Computed values

Compound  Symmetry  System  Theory  DOS within ~0.2 eV of E_F [states/eV per atom]
BaFe2P2  I4/mmm  at 2.5 GPa  rSCAN  0.490